Simulation summary

* aqueous [Cu(H2PO4)2(H2O)4], octahedral, doublet, ligand bound by 2 phosphoryl O, protonated at phosphoryl O ×4; ligand, in any protonation state: phosphate: B3LYP-D4/C-PCM with no outer waters shortest bond length from Cu to the ligand's phosphoryl O 1.981 Å, longest bond length from Cu to the ligand's phosphoryl O 2.011 Å, length of the shortest Cu–OH₂ bond 2.023 Å, d<sub>max</sub>(Cu–OH2) 2.453 Å